DFT results

With SG4, we obtain for NiAlP (nickel aluminum phosphide) (No. 216) a computed band gap of 0.00 eV.

With DFT-PBEsol, we obtain for AlGa<sub>2</sub>In<sub>2</sub>As<sub>2</sub>P<sub>3</sub> (No. 8) a Vickers hardness (empirical estimate) of 5.871 GPa, a longitudinal speed of sound in a polycrystal of 5.185 km/s, a transverse speed of sound in a polycrystal of 2.912 km/s and an elastic Debye temperature of 338.6 K.